[r2SCAN with HSE06 band edges] Ga7AlAs8 (space group No. 216), C atom occupying an Al lattice site, alloy with an ordered atomic arrangement (remark: a charge may not be stable; this method missed its lab check on levels): zero-phonon transition energy for hole capture by the q = 0 defect = 1.00 eV, lattice reorganization energy λ (h⁺ capture, initial q = 0) = 0.10 eV, average vibrational quantum for hole capture by a center of charge 0 = 26 meV, HR factor S, lower limit (h⁺ capture, charge state 0) = 3.8, classical hole capture barrier (q = 0) = 2.11 eV, full width at half maximum of the emission band at room temperature for hole capture at charge 0 = 0.17 eV
[r2SCAN+rVV10 with HSE06 band edges] 3R-MoS2 (space group No. 160), interstitial C atom (remark: a lower state may be missing): ZPL (e⁻ capture at q = 0) = 0.84 eV, relaxation energy for electron capture in charge state 0 = 0.07 eV, emission bandwidth at room temperature for electron capture by a center of charge 0 = 0.14 eV
[hybrid DFT (HSE06)] Bi3SbTe6 (space group No. 166), interstitial Ta atom, alloy with an ordered atomic arrangement (remark: a charge may not be stable; a lower state may be missing; this method missed its lab check on levels): zero-phonon transition energy for hole capture by the q = +2 defect = 0.43 eV, lattice reorganization energy λ (h⁺ capture, initial q = +2) = 0.16 eV, average vibrational quantum for hole capture by a center of charge +2 = 11 meV, HR factor S, lower limit (h⁺ capture, charge state +2) = 14.0, classical hole capture barrier (q = +2) = 0.12 eV, free-to-bound emission peak (radiative hole capture, initial q = +2) = 0.27 eV
[hybrid DFT (HSE06)] zinc-blende CdTe, Ti atom occupying a Cd lattice site (remark: this method missed its lab check on levels): ZPL (e⁻ capture at q = +1) = 0.87 eV, relaxation energy for electron capture in charge state +1 = 0.22 eV, average vibrational quantum for electron capture by a centre of charge +1 = 17 meV, lower-bound estimate of the Huang–Rhys parameter S for electron trapping in charge state +1 = 12.7, classical CC-diagram barrier to nonradiative electron trapping by a defect of charge +1 = 0.49 eV, vertical emission energy for radiative electron capture by the +1 state = 0.65 eV
[hybrid DFT (HSE06)] rutile GeO2 (space group P42/mnm), Rh on Ge's site: zero-phonon transition energy for hole capture by the q = -1 defect = 1.92 eV, lattice reorganization energy λ (h⁺ capture, initial q = -1) = 0.71 eV, average vibrational quantum for hole capture by a center of charge -1 = 90 meV, HR factor S, lower limit (h⁺ capture, charge state -1) = 7.9, classical hole capture barrier (q = -1) = 0.53 eV, free-to-bound emission peak (radiative hole capture, initial q = -1) = 1.22 eV
[hybrid DFT (HSE06)] InAl3As4 (space group P-43m), Sn on As's site, an ordered alloy (remark: not checked against measurements): ZPL (e⁻ capture at q = 0) = 1.44 eV, relaxation energy for electron capture in charge state 0 = 0.29 eV, average vibrational quantum for electron capture by a centre of charge 0 = 25 meV, lower-bound estimate of the Huang–Rhys parameter S for electron trapping in charge state 0 = 11.5, classical CC-diagram barrier to nonradiative electron trapping by a defect of charge 0 = 1.13 eV, vertical emission energy for radiative electron capture by the 0 state = 1.15 eV
[hybrid DFT (HSE06)] MgZnSe2 (space group No. 115), Ir atom occupying a Mg lattice site, alloy with an ordered atomic arrangement: ZPL (e⁻ capture at q = +1) = 1.92 eV, relaxation energy for electron capture in charge state +1 = 0.42 eV, average vibrational quantum for electron capture by a centre of charge +1 = 24 meV, lower-bound estimate of the Huang–Rhys parameter S for electron trapping in charge state +1 = 17.3, classical CC-diagram barrier to nonradiative electron trapping by a defect of charge +1 = 1.33 eV, vertical emission energy for radiative electron capture by the +1 state = 1.50 eV
[r2SCAN with HSE06 band edges] ferroelectric LiTaO3, Ca atom occupying a Ta lattice site: ZPL (e⁻ capture at q = +1) = 3.72 eV
[r2SCAN with HSE06 band edges] Al7BN8 (space group Cm), P on N's site, an ordered alloy, on the 2a site with 1 B + 3 Al neighbours at a mean 1.83 Å: ZPL (e⁻ capture at q = +2) = 3.59 eV, relaxation energy for electron capture in charge state +2 = 2.10 eV, average vibrational quantum for electron capture by a centre of charge +2 = 48 meV, lower-bound estimate of the Huang–Rhys parameter S for electron trapping in charge state +2 = 43.8, classical CC-diagram barrier to nonradiative electron trapping by a defect of charge +2 = 0.27 eV, emission bandwidth at room temperature for electron capture by a center of charge +2 = 0.87 eV
[r2SCAN+rVV10 with HSE06 band edges] trigonal Te (space group No. 152), interstitial Mn atom (remark: an unsure finite-size correction; a lower state may be missing; this method missed its lab check on levels): zero-phonon transition energy for hole capture by the q = +1 defect = 0.38 eV
[hybrid DFT (HSE06)] InAl3P4 (space group No. 215), Pd atom occupying an Al lattice site, alloy with an ordered atomic arrangement: ZPL (e⁻ capture at q = 0) = 1.37 eV, relaxation energy for electron capture in charge state 0 = 0.23 eV, average vibrational quantum for electron capture by a centre of charge 0 = 34 meV, lower-bound estimate of the Huang–Rhys parameter S for electron trapping in charge state 0 = 6.8, classical CC-diagram barrier to nonradiative electron trapping by a defect of charge 0 = 1.44 eV, vertical emission energy for radiative electron capture by the 0 state = 1.14 eV
[r2SCAN+rVV10 with HSE06 band edges] ZnTe (space group No. 216), Rh atom occupying a Zn lattice site: zero-phonon transition energy for hole capture by the q = -1 defect = 1.24 eV, lattice reorganization energy λ (h⁺ capture, initial q = -1) = 0.27 eV, average vibrational quantum for hole capture by a center of charge -1 = 14 meV, HR factor S, lower limit (h⁺ capture, charge state -1) = 18.9, classical hole capture barrier (q = -1) = 0.88 eV, full width at half maximum of the emission band at room temperature for hole capture at charge -1 = 0.28 eV
[hybrid DFT (HSE06)] Zn4SeS3 (space group No. 215), Ir atom occupying a Zn lattice site, alloy with an ordered atomic arrangement: ZPL (e⁻ capture at q = +1) = 2.12 eV, relaxation energy for electron capture in charge state +1 = 0.38 eV, average vibrational quantum for electron capture by a centre of charge +1 = 32 meV, lower-bound estimate of the Huang–Rhys parameter S for electron trapping in charge state +1 = 11.9, classical CC-diagram barrier to nonradiative electron trapping by a defect of charge +1 = 2.03 eV, vertical emission energy for radiative electron capture by the +1 state = 1.74 eV
[hybrid DFT (HSE06)] Al8SbAs7 (space group No. 216), Ni atom occupying an Al lattice site, ordered alloy, 16e Wyckoff site, mixed As3Sb1 coordination shell, average bond length 2.49 Å (remark: this method missed its lab check on levels): ZPL (e⁻ capture at q = 0) = 1.17 eV, relaxation energy for electron capture in charge state 0 = 0.15 eV, average vibrational quantum for electron capture by a centre of charge 0 = 35 meV, lower-bound estimate of the Huang–Rhys parameter S for electron trapping in charge state 0 = 4.2, classical CC-diagram barrier to nonradiative electron trapping by a defect of charge 0 = 1.77 eV, vertical emission energy for radiative electron capture by the 0 state = 1.03 eV
[r2SCAN with HSE06 band edges + a polaron self-interaction correction] Si2CN4 (space group No. 41), Ga atom occupying a C lattice site (remark: this method missed its lab check on levels): ZPL (e⁻ capture at q = 0) = 3.62 eV, relaxation energy for electron capture in charge state 0 = 0.76 eV, average vibrational quantum for electron capture by a centre of charge 0 = 80 meV, lower-bound estimate of the Huang–Rhys parameter S for electron trapping in charge state 0 = 9.5, classical CC-diagram barrier to nonradiative electron trapping by a defect of charge 0 = 2.71 eV, emission bandwidth at room temperature for electron capture by a center of charge 0 = 0.61 eV
[hybrid DFT (HSE06)] cubic SrTiO3, Re atom occupying a Sr lattice site (remark: an unsure finite-size correction): ZPL (e⁻ capture at q = +5) = 1.75 eV, relaxation energy for electron capture in charge state +5 = 0.97 eV, average vibrational quantum for electron capture by a centre of charge +5 = 78 meV, lower-bound estimate of the Huang–Rhys parameter S for electron trapping in charge state +5 = 12.5, classical CC-diagram barrier to nonradiative electron trapping by a defect of charge +5 = 0.16 eV, vertical emission energy for radiative electron capture by the +5 state = 0.78 eV